First-principles data

MgCa2Si2S7 (P-421m, tetragonal)
functional: r²SCAN
formation enthalpy: -1.47 eV/atom

C18H8N4O2 (C2/m, monoclinic), uniaxially strained by +2% along [100], zero transverse strain
functional: HSE06+D3(BJ)
remark: doubtful
m_h* (harmonic average over directions): 2.516 m_0

ordered Ga0.5Al0.5As (P3m1, trigonal)
functional: HSE06
conduction-band effective mass: 0.13 m_0

ZnMg3CsSbAs2 (Pmm2, orthorhombic)
functional: sX-LDA
calculated energy gap: 1.07 eV

NiK2H4 (I4/mmm, tetragonal)
functional: GGA-PBEsol
G_VRH: 8.59 GPa
E_VRH: 22.04 GPa
elastic constant C11: 26.94 GPa
elastic constant C12: 10.55 GPa
elastic constant C13: 10.75 GPa

BiCu3 (P63/mmc, hexagonal)
functional: SCAN
DOS near E_F (about ±0.2 eV): 0.287 states/eV per atom

Al7Ni2Nb2Ta (Cm, monoclinic), +1.5% [010] uniaxial strain
functional: r²SCAN
lattice constant a: 13.51 Å
b lattice parameter: 5.474 Å
c: 4.914 Å
crystal density: 6.165 g/cm^3
mean nearest-neighbour (NN) spacing: 2.646 Å
smallest first-neighbour distance of aluminum: 2.591 Å

SiCl3 (R-3, rhombohedral), (0001) plane strained biaxially by -1.6%
functional: r2SCAN+D3(BJ)
conduction-band effective mass: 1.38 m_0

V10SrO15 (Cmce, orthorhombic)
functional: GAM
remark: doubtful: the cell isn't fully relaxed
magnetic moment: 0.85 Bohr magnetons per atom

SmTi2AlN (P4/mmm), at 4.5 GPa
functional: GGA-PBEsol
(V − V_0)/V_0: -3.432 %

Cu3Mn (Pm-3m, cubic)
functional: GGA-PBEsol
remark: not the ground state
formation enthalpy: 0.17 eV/atom

Lu3Si (Pm-3m, cubic)
functional: PET-MAD-S 1.6 (machine-learned potential)
mean atomic volume: 22.7 A^3/atom